DFT results

We ran r2SCAN meta-GGA on an ordered alloy with gold at a site fraction x = 1/16 on the tungsten sublattice of W [Im-3m, #229] (W15Au cell in Pm-3m, no net charge, uniaxial-stress tension in [100], other stress components zero) and found that its lateral strain normal to both the tensile axis and [010] at 1% elongation is -0.3 %, its lateral strain normal to both the tensile axis and [010] at 2.5% elongation is -0.8 %, its lateral strain normal to both the tensile axis and [010] at 5% elongation is -1.5 %, its lateral strain normal to both the tensile axis and [010] at 7.5% elongation is -2.3 %, its lateral strain normal to both the tensile axis and [010] at 10% elongation is -3.2 % and its lateral strain normal to both the tensile axis and [010] at 12.5% elongation is -4.1 %.

We ran r2SCAN meta-GGA on an ordered alloy with gallium at a site fraction x = 1/16 on the germanium sublattice of Ge [Fd-3m, #227] (cell formula Ge15Ga, SG R3m, charge 0, tensile axis [111], other σij = 0) and found that its lateral strain ε_lat parallel to [1-10] at 15% axial extension is -1.7 %, its lateral strain ε_lat parallel to [1-10] at 17.5% axial extension is -1.8 %, its lateral strain ε_lat parallel to [1-10] at 18.6% axial extension is -1.9 %, its lateral strain ε_lat parallel to [1-10] at 20% axial extension is -2.0 % and its lateral strain ε_lat parallel to [1-10] at 22.5% axial extension is -2.3 %.

We ran r2SCAN meta-GGA on Pd [Fm-3m, #225] (under uniaxial tension along [100], all other stress components relaxed) (remark: a lower, probably false magnetic state was set aside; past the first instability in r2SCAN) and found that its lateral strain normal to both the tensile axis and [010] at 7.5% elongation is -2.8 %, its lateral strain normal to both the tensile axis and [010] at 10% elongation is -3.5 %, its lateral strain normal to both the tensile axis and [010] at 12.5% elongation is -4.1 %, its lateral strain normal to both the tensile axis and [010] at 15% elongation is -4.6 %, its lateral strain normal to both the tensile axis and [010] at 17.5% elongation is -5.0 % and its lateral strain normal to both the tensile axis and [010] at 20% elongation is -5.3 %.